According to r2SCAN+rVV10, NpSc3Se8Tl3 (R-3m) has an E_form of -1.48 eV atom⁻¹. At the DFT-r2SCAN level, eta-carbide CMn3Mo3 shows a Mo-4d N(E_F) per eV per Mo atom of 0.64, a Mn-3d N(E_F) per eV per Mn atom of 0.47 and a C-2p N(E_F) per eV per C atom of 0.075. According to DFT-r2SCAN, Cd2Hg (I4/mmm) has an interband imaginary permittivity ε″ at 3 eV of 5.9 and an interband imaginary permittivity ε″ at 5 eV of 1.1. At the DFT-r2SCAN level, Sc2Rh6C (Fm-3m) shows a density of states at the Fermi level of 0.56 per eV per atom. According to DFT-HSE06, CuAl6(PO4)4(OH)8·4H2O (P-1) has a calculated bandgap of 4.19 eV. According to DFT-HSE06, stannite CoCu2GeS4 has a calculated bandgap of 1.89 eV. At the r2SCAN+rVV10 level, AuKPRb (P2_1/m) shows a volume per atom of 28.8 A^3/atom. At the r2SCAN+U level, NiSO4 (Pnma) shows an average Bader charge of Ni of 1.46 e, an average Bader charge of S of 4.10 e and an average Bader charge of O of -1.39 e. According to DFT-r2SCAN, CaGaIn (C2/m) has a mean interband ε″ (800–2500 nm) of 27. At the DFT-r2SCAN level, SrPtZn2Ga (Imm2) shows a C_abs/V of a small sphere in water (400–700 nm) of 27 μm²/μm³ and a C_abs/V of a small sphere in water (700–1350 nm) of 4.5 μm²/μm³. At the DFT-r2SCAN level, Co3Si4 (C2/m) shows a product of resistivity and electron mean free path along the least favourable axis of 22.3 ×10⁻¹⁶ Ω m². At the DFT-r2SCAN level, SiTiY (P4/nmm) shows a shear elastic modulus of 60.5 GPa, a Young modulus of 149 GPa, a Poisson's coefficient ν of 0.23, a ρ of 4.41 g/cm³, a bulk modulus of elasticity of 93.2 GPa and an A_U of 0.65.